[RPBE ΔSCF on r²SCAN+rVV10 geometries] pristine Mo(110), Hf atom (in C10H9ClHf; bonded to 10 C and Cl, and to 3 Mo of the surface) of reacted HfCp2Cl2 (split into C10H9ClHf (on Mo), H (on Mo) and Cl (on Mo)), adsorbed at an areal density of 0.89/nm² (remark: its lab check passed, but had no case like this; its calibration, in a metal, may not carry over; other products may be lower; less sure for a transition metal in a compound): BE(Hf 4f7/2) relative to the Fermi edge with single-line experimental calibration = 15.41 eV
[HSE06 ΔSCF] Si4O5N2 on Si(001), Si atom (bonded to 4 Si at 2.40 to 2.50 Å; 1.9 Å into the Si from the interface) in a stack (remark: atoms' shifts narrowly missed their lab check; one small model of the interface; the frozen core made Si's shifts 12% too large in test molecules): ΔEB(Si 2p) referenced to the average line position inside the silicon = 0.36 eV
[r²SCAN+rVV10] h-BN-like AlN with 16.7% Nd substitution on the cation sublattice, layers constrained to be planar, fully relaxed, single Al40Nd8N48 SQS: cell volume normalised by the number of cation sites = 22.75 Å3, lattice constant ratio (c/a) = 1.308
[LAK on r²SCAN geometries] amorphous InGaZnO4, In atom (with a share of the trapped electrons; neighbours O at 2.06, 2.15 and 2.16 Å; nearest metal In at 2.87 Å; 3.64 Å from the defect) at an O vacancy holding one H (charge -1; as H on metal; the missing O was bonded to 2 In and 1 Zn; nearest metals In at 2.0 Å, In at 2.1 Å, Zn at 2.4 Å, Ga at 2.8 Å and Ga at 2.9 Å) (remark: such values missed their lab check, which had only other elements; a learned potential made the glass; metals trap two of the electrons, and in HSE06 such forms are almost never as stable as charge +1): ¹¹⁵In NMR quadrupolar coupling parameter C_Q = -299 MHz, electric field gradient asymmetry parameter = 0.19
[rev-vdW-DF2//r²SCAN+rVV10] SiMe3(NHSiMe3) adsorbed on hydroxylated anatase TiO2(001), with 4.7 terminal OH per nm², non-dissociative adsorption, θ = 0.78 nm⁻² (remark: not checked against measurements; the real surface's reconstruction is left out): energy of adsorption, negative when adsorption is favorable = -0.91 eV
[DD-r²SCAN] wurtzite aluminum nitride, vacancy-assisted diffusion of substitutional P on N sites, path: the lowest for long-range travel within one plane, charge +1 (remark: a rival form or path lies close; not checked against measurements): ΔP_min, lowest principal value of the transition-state elastic dipole tensor less the orientational average of the ground-state one (P > 0 for expansion) = -1.9 eV, ΔP2 (ΔP1 ≤ ΔP2 ≤ ΔP3), principal values of the saddle-point elastic dipole minus the orientation-averaged ground-state dipole, positive = expansive = 1.5 eV, largest principal value of the saddle-point elastic dipole tensor relative to the orientationally averaged ground-state dipole tensor (positive for lattice expansion) = 19.3 eV
[r²SCAN+SOC] LaPdSn2 (space group Cmcm), r2SCAN structure, axes a < c < b: resistivity–mean free path product for transport along a, constant-λ approximation = 16.8 ×10⁻¹⁶ Ω m², b-axis ρ₀λ figure of merit in the constant-mean-free-path approximation = 33.4 ×10⁻¹⁶ Ω m², product of bulk resistivity and electron mean free path for current along c, with constant mean free path = 15.6 ×10⁻¹⁶ Ω m², ratio λ/⟨σ⟩ of mean free path to direction-averaged conductivity (constant λ) = 19.5 ×10⁻¹⁶ Ω m²
[HSE06//r²SCAN+rVV10] a single Y adatom on monolayer MoS2 (remark: the same calculation in r2SCAN+rVV10 missed its lab check on barriers; the program warned about an electronic state): surface migration energy by the hopping mechanism, easiest direction = 0.239 eV
[ωB97X-D3(BJ)] gaseous CF2=C=CF2⁺, doublet, cation of: tetrafluoroallene: minimum Hirshfeld charge on a single F atom = 0.08 e, most positive Hirshfeld charge on a single F atom = 0.09 e, minimum Hirshfeld charge on a single C atom = 0.01 e, most positive Hirshfeld charge on a single C atom = 0.34 e, lowest Hirshfeld spin population among the fluorine atoms = 0.01, highest fluorine atomic spin population (Hirshfeld) = 0.03
[optB88-vdW//rev-vdW-DF2] SiI2* → SiI* + I* on C49 TiSi2(021) (Si-terminated, a < c < b setting) (remark: the same calculation in rev-vdW-DF2 missed its lab check; the saddle has no imaginary mode on a rigid slab): ETS relative to the gas-phase reactant = -2.27 eV
[transition-state theory on r²SCAN+rVV10] bare Ru(0001) surface, tetrakis(dimethylamido)hafnium adsorbed on a full inhibitor layer of C6H6 (bound by C6H6 → C6H6*; 2.5 per nm²), less one molecule per cell,, in-plane cell area 1.57 nm² (remark: not checked against measurements; the inhibitors move aside, over an unknown barrier; with estimated vibrations): Arrhenius activation energy of molecular desorption at 250 °C = 1.17 eV, log10 of the prefactor of molecular desorption in s⁻¹ at 250 °C = 23.6, decadic logarithm of the molecular desorption rate constant in s⁻¹ at 150 °C = 9.6, decadic logarithm of the molecular desorption rate constant in s⁻¹ at 250 °C = 12.3
[B2GP-PLYP-D3(BJ)//ωB97X-D3(BJ)] reaction OsOF3(g) + e⁻ → OsOF2⁻(g) + F(g) (remark: not checked against measurements): 0 K thermochemical limit for the reaction = 1.29 eV
[transition-state theory on rev-vdW-DF2//r²SCAN+rVV10] amorphous Si3N4 with 4.3 NH2 and 4.3 NH per nm², reaction MoF6 → MoF5* + F* (opening one of the surface's Si-N bonds), 1.16 nm² cell, gas at 10 Pa (remark: this method missed its lab check on sticking probabilities; its edge-sharing tetrahedra may be unusually reactive; one patch of a glass that a learned potential made; the product can fall back, so it assumes a further step that takes 1 s; the slab has a lower form; with estimated vibrations): log₁₀ of the net reaction rate per surface site (s⁻¹) at 150 °C, side reactions ignored = 3.6, log₁₀ of the net reaction rate per surface site (s⁻¹) at 250 °C, side reactions ignored = 1.7, log₁₀ of the net reaction rate per surface site (s⁻¹) at 350 °C, side reactions ignored = -0.7, log₁₀ of the net reaction rate per surface site (s⁻¹) at 450 °C, side reactions ignored = -2.5
[transition-state theory on r²SCAN+rVV10] non-crystalline SiO2 with 4.1 surface OH groups per square nanometer, Mo(CO)6 adsorbed on a full inhibitor layer of trimethoxy(propyl)silane (bound by Si(nPr)(OMe)3 + H* → SiC5H13O2* + CH4O; 2.8 per nm²), in-plane cell area 1.45 nm², pressure of the gas 10 Pa (remark: not checked against measurements; one patch of a glass that a learned potential made; the slab has a lower form; with estimated vibrations): log10(θ) at adsorption-desorption equilibrium for the intact molecule, 250 °C, reactions ignored = -8.8
[scalar-relativistic CCSD(T)] an isolated pair of neutral Ar and K atoms, lowest electronic state found, head-on collision, by centre-of-mass energy (remark: not checked against measurements): distance of closest approach at 1000 eV = 0.4623 Å, distance of closest approach at 3000 eV = 0.2989 Å
[vdW-DF2] pyrrole adsorbed on TiN(111), with a full layer of O in the places of the next N, non-dissociative adsorption, θ = 1.08 nm⁻² (remark: not checked against measurements; an idealized termination; a bond of the surface opens): energy of adsorption, negative when adsorption is favorable = -0.98 eV
[DFT-LDA] layered hexagonal (held flat) AlN with Mg on 16.7% of the cation sites and Ti on 16.7% of the cation sites, stress-free, one quasi-random Al32Mg8Ti8N48 cell (remark: not checked against measurements): relative energy with respect to the wurtzite phase = 32.4 meV per formula unit
[RPBE//r²SCAN+rVV10] clean GaN(10-10) surface, reaction Zn(C2H5)2(g) → ZnC2H5* + C2H5* (dissociative adsorption; ZnC2H5 goes to the N atom and C2H5 to the Ga atom) at two top atoms that surface each other across a trough (bare Ga and bare N), in-plane supercell area 1.32 nm² (remark: not checked against measurements): E(product) − E(separated reactants) = -0.74 eV
[LAK on r²SCAN geometries] amorphous 2:1:1 indium-gallium-zinc oxide, O atom (bonded to 2 In, 1 Ga and 1 Zn; 3.46 Å from the defect) at an O vacancy (charge +2; the missing O was bonded to 1 In, 1 Ga and 1 Zn; nearest metals Ga at 2.1 Å, Zn at 2.1 Å, In at 2.3 Å, In at 3.7 Å and In at 3.8 Å) (remark: such values missed their lab check; a learned potential made the glass): ¹⁷O quadrupole coupling C_Q (eQV_zz/h) = 1.41 MHz
[ωB97M-V//ωB97X-D3(BJ)] gas-phase ion-pair formation e⁻ + TaCl4(NMe2) → TaCl4⁺ + NMe2⁻ + e⁻ (remark: not checked against measurements): 0 K thermochemical limit for the reaction = 9.93 eV
[B3LYP-D4/C-PCM] second intermediate in the aqueous cleavage of the Si-O bond of Si(OH)2F-OSiH3 (a cluster model of SiO2) by water (helped by H2PO4⁻), 3 further explicit waters, etchant at 1 mol/L, associative path; at this point: adduct: Si–O_LG distance (LG: leaving group) = 1.783 Å
[scalar-relativistic PBE0] isolated S⁰–Ir⁰ atom pair, lowest state found, referenced to the free atoms (remark: not checked against measurements): two-body interaction energy at 0.7 Å separation = 556.3 eV, two-body interaction energy at 0.8 Å separation = 337.1 eV, two-body interaction energy at 0.9 Å separation = 204.8 eV
[optB88-vdW//rev-vdW-DF2] reaction 1/2 [RhCl(CO)2]2(g) + 3/2 H2O2(g) → Rh(s) + 2 CO2(g) + HCl(g) + H2O(g) (remark: this method missed its lab check, putting depositions too far uphill): ΔE_rxn (electronic) = -4.99 eV, Gibbs free energy of reaction at 200 °C and 1 bar partial pressure of each gas = -6.19 eV, Gibbs free energy of reaction at 300 °C and 1 bar partial pressure of each gas = -6.41 eV, Gibbs free energy of reaction at 400 °C and 1 bar partial pressure of each gas = -6.64 eV
[r²SCAN+rVV10] 16-formula-unit anatase TiO2 cell containing 1 Y_Ti and 1 Cl_O, lowest in energy of the configurations tested, no applied stress, space group Pm (remark: not checked against measurements): effective CN of Y atoms = 5.9, max. Y displacement from ideal site = 0.05 Å, max. O displacement from ideal site = 0.37 Å, max. Cl displacement from ideal site = 0.98 Å
[transition-state theory with Eckart tunneling on PW6B95-D3(BJ)//ωB97X-D3(BJ)] the gas-phase abstraction TiBr4 + H → TiBr3 + HBr (remark: not checked against measurements): decadic logarithm of the reaction rate constant in cm³ per molecule per second at 100 °C in the high-pressure limit = -11.3, decadic logarithm of the reaction rate constant in cm³ per molecule per second at 200 °C in the high-pressure limit = -10.9, decadic logarithm of the reaction rate constant in cm³ per molecule per second at 300 °C in the high-pressure limit = -10.7, decadic logarithm of the reaction rate constant in cm³ per molecule per second at 400 °C in the high-pressure limit = -10.4
[r²SCAN+rVV10] AlN (wurtzite), B content 25% of all cation sites, adjacent basal planes filled in turn by B, Al36B12N48 cell at zero stress, most favorable ferroelectric switching path found without constraints in 48 formula units (remark: not checked against measurements): energy barrier to polarisation reversal, ΔEb = 62.0 meV per formula unit
[r²SCAN+rVV10//rev-vdW-DF2] the reaction Ta(N(CH3)2)2N* → Ta(N(CH3)2)N* + N(CH3)2* on N-terminated ε-TaN(10-11) (remark: this method puts whole depositions too far uphill): reaction energy E_rxn, non-interacting separate adsorbates = 0.43 eV
[PBE0-D3(BJ)/SMD//B3LYP-D4] In-N bond breaking by OH⁻(aq) in InN modeled as an In(OH)2(H2O)-NH2 cluster, hydrolysis in 1 M etchant with 3 extra explicit solvent waters (remark: this method missed its lab check; includes the metal's uptake of water; the metal may hold too few waters): Gibbs free energy of the reactant complex relative to the separated reactants at 25 °C = -16.6 kJ mol⁻¹, free energy change from the separate reactants to the In-N bond-breaking transition state at 25 °C = 8.3 kJ mol⁻¹, G(product complex) − G(separated reactants) at 25 °C = 1.6 kJ mol⁻¹
[HISS] m-zirconium dioxide, Zr-site Re, total magnetic moment 1 μB for q = -2 and 0 μB for q = -3 (remark: one charge is never the lowest (negative U); the spin is unsure; such values missed their lab check): vertical defect-to-conduction-band transition energy, initial charge -3 = 1.62 eV
[PBE0-D3(BJ) on r²SCAN+rVV10 geometries] amorphous SiO2 with one OH group per six Si atoms (Si36O75H6 model), reaction Si-O + NH3 → Si-NH2 + H-O of one molecule with one Si-O bond, attack on Si bonded to 4 O, cleaving one typical 1.61 Å bond to O that bridges 2 Si at 134° (remark: barely checked against measurements; the glass is a bond-switching model; probably about 0.2 eV too low, to judge by coupled cluster on molecules): barrier height ΔE‡ relative to the infinitely separated molecule and glass = 1.85 eV, activation barrier ΔE‡ referenced to the molecule's most stable precursor state at the bond = 2.22 eV
[HISS] monoclinic hafnia, O-site P, 4-fold Hf-coordinated O site, mean distance 2.20 Å, total magnetic moment 1 μB for q = +4 and 0 μB for q = +3 (remark: it has rearranged away from the named sites; one charge is never the lowest (negative U); an unsure charge correction; the host also self-traps holes; such values missed their lab check): vertical optical emission energy, defect to valence band, charge +3 before capture = 1.20 eV, vertical excitation energy from the VBM to the defect level, initial charge state +4 = 3.28 eV
[ωB97M-V/SMD//B3LYP-D4] the second transition state in the aqueous cleavage of the Si-O bond of Si(OH)2F-OSiH3 (a cluster model of SiO2) by HF with H3O⁺, 3 further explicit waters, etchant at 1 mol/L, its parts already together, associative path; at this point: H transfer: WBI(Si–O_leaving) = 0.47, q_IAO(central Si) = 1.98 e, q_IAO(leaving O) = -0.93 e